Simulation summary

Crystal	Case	Method	Remark	Lower bound on the base-10 logarithm of the uptake rate on Co(0001) relative to SiO₂ at 150 °C	Lower bound on the base-10 logarithm of the uptake rate on Co(0001) relative to SiO₂ at 250 °C	Lower bound on the base-10 logarithm of the uptake rate on Co(0001) relative to SiO₂ at 350 °C	Orders of magnitude by which uptake on Co(0001) is faster than on SiO₂ at 150 °C, upper limit	Orders of magnitude by which uptake on Co(0001) is faster than on SiO₂ at 250 °C, upper limit	Orders of magnitude by which uptake on Co(0001) is faster than on SiO₂ at 350 °C, upper limit
clean Co(0001) surface versus an a-SiO₂ surface with 4.1 OH groups per nm²	initial uptake of HfCl4 after the inhibitor ethanol (100 Pa; a full layer wherever it stays), p_precursor = 10 Pa	transition-state theory on optB88-vdW//r²SCAN+rVV10 (no better than guessing on published processes)	r2SCAN+rVV10 missed its lab check on sticking probabilities; first steps on ideal surfaces, not a film's selectivity; one patch of a glass that a learned potential made; the limits are for a further step that takes 1 s or no time; the slab has a lower form; this approach missed its lab check on selectivity; uptake on Co(0001) is rough	-10.5	-11.7	-12.4	-6.6	-6.2	-5.8